* monoclinic VAg4 (C2/m): HSE12s density of states within about 0.4 eV of the Fermi level 0.292 states/eV per atom, largest spin moment on one atom 2.732 μB